DFT results

fluorite-type Al<sub>2</sub>Au, Au-site Pt (Pt<sub>Au</sub>), 1 in 8
functional: WC
electronic DOS in a window of about ±0.4 eV centered on the Fermi energy: 0.316 states/eV per atom

PtNiGeSi(010) surface (Pmc2<sub>1</sub>), 6.0 Å film
functional: MACE-MPA-0 (machine-learned potential)
E<sub>surf</sub>: 1.45 J/m²